DFT results

| compound | symmetry | system | functional | remark | work function Φ [eV] |
|---|---|---|---|---|---|
| (010)-oriented FeB-type titanium monosilicide surface | Pnma | 7.2-Å-thick slab | RPBE | - | 3.82 |
| HfZrSe3Te | Pm | sheet, 2 layers | DFT-LDA | - | 5.24 |
| YS | - | (001) film, about 11 Å thick, with La for the outermost Y | HSE06 hybrid DFT | doubtful: this k-mesh is coarse for a metal | 1.78 |
| (0001)-oriented MoAlSi surface | P3<sub>2</sub>12 | 6.6-Å-thick slab | DFT-LDA | - | 4.50 |
| (001)-oriented NiAu surface | C2/m | 8.6-Å-thick slab | vdW-DF-C09 | - | 5.06 |
| (11-20)-oriented MgAl<sub>2</sub>Si<sub>2</sub> surface | P-3m1 | 6.1-Å-thick slab | DFT-LDA | - | 4.80 |
| (010)-oriented Fe<sub>2</sub>CoPt surface | Immm | 8.5-Å-thick slab | DFT-LDA | - | 5.41 |
| TiVO4 | - | sheet | DFT (PBEsol) | - | 6.29 |
| (10-10)-oriented TiNbRu<sub>4</sub>Al<sub>2</sub> surface | R-3m | 6.2-Å-thick slab | DFT (PBE) | - | 4.23 |
| (001)-oriented CrB-type calcium monosilicide surface | - | 3.9-Å-thick slab | RPBE | - | 2.71 |
| (100)-oriented Ti<sub>5</sub>NbN<sub>6</sub> surface | C2/m | 6.4-Å-thick slab | DFT (PBEsol) | - | 3.03 |
| (10-10)-oriented CaHgSb surface | P-62m | 6.9-Å-thick slab | DFT (PBEsol) | - | 3.92 |